Computed values

r2SCAN+rVV10 predicts that a Cl atom (in Cl4W; bonded to W, and to Cu of the surface; one of 4 alike) of the adsorbed product of the step WCl5 → WCl4* + Cl* on bare Cu(100) (coverage 0.99 per nm²) (remark: may be in another magnetic state; the product may have lower forms) has a d(Cl–W) of 2.39 Å, a length of the Cl-Cu bond to the substrate of 2.33 Å and a z − z(top heavy atom of the adsorbate-free surface) of 2.5 Å.
r2SCAN+rVV10 predicts that a Cl atom (bonded to W, and to Al of the surface; one of 2 alike) of intact adsorbed WOCl4 on bare, unpassivated (0001) surface of the α polymorph of Al2O3 (at a coverage of 0.73/nm²) (remark: partly dissociated, with a bond stretched by over 18%; at best metastable, as a reacted form is lower; a bond of the surface opens) has a d(Cl–W) of 2.77 Å, a length of the Cl-Al bond to the substrate of 2.21 Å and a z − z(top heavy atom of the adsorbate-free surface) of 2.9 Å.
r2SCAN+rVV10 gives a Cl atom (in Cl3OW; bonded to W, and to 2 Co of the surface) of reacted WOCl4 (split into Cl3OW (on Co) and Cl (on Co)) on bare Co(0001) (coverage 1.19 per nm²) (remark: other products may be lower) a d(Cl–W) of 2.56 Å, a shortest adsorbate–surface Cl–Co distance of 2.38 Å, a d_max(Cl–Co) to the surface of 2.48 Å and a z − z(top heavy atom of the adsorbate-free surface) of 2.2 Å.
r2SCAN+rVV10 gives a Cl atom (in Cl5W; bonded to W, and to Hf of the surface) of reacted WCl6 (split into Cl5W (on Hf and O) and Cl (on Hf)) on non-crystalline HfO2 carrying 6.7 OH per nm² of surface (at a coverage of 0.84/nm²) (remark: one small patch, and a learned potential made the glass; other products may be lower) a d(Cl–W) of 2.49 Å, a length of the Cl-Hf bond to the substrate of 2.69 Å and a z − z(top heavy atom of the adsorbate-free surface) of -0.7 Å.